the reaction Ni(iPr-amd)2(g) + 2/3 Si3H8(g) → NiSi2(s) + 2 CH3CH(CH3)NC(CH3)NC(CH3)CH3(g) + 11/3 H2(g), iPr-amd: N,N'-diisopropylacetamidinate by RPBE//rev-vdW-DF2 (remark: this method missed its lab check, putting depositions too far uphill) → electronic energy change of the reaction, ΔE -1.00 eV, Gibbs free energy change at 200 °C for gaseous reactants and products each at 1 bar -3.99 eV, Gibbs free energy change at 300 °C for gaseous reactants and products each at 1 bar -4.52 eV, Gibbs free energy change at 400 °C for gaseous reactants and products each at 1 bar -5.06 eV
reaction 7/3 Al3Sc(s) + Al(C2H5)3(g) → 2 Al4C3(s) + 7/3 ScH2(s) + 31/6 H2(g) by optB88-vdW//rev-vdW-DF2 (remark: this method missed its lab check, putting depositions too far uphill) → electronic energy change of the reaction, ΔE -2.59 eV, Gibbs free energy change at 200 °C for gaseous reactants and products each at 1 bar -5.52 eV, Gibbs free energy change at 300 °C for gaseous reactants and products each at 1 bar -5.81 eV, Gibbs free energy change at 400 °C for gaseous reactants and products each at 1 bar -6.12 eV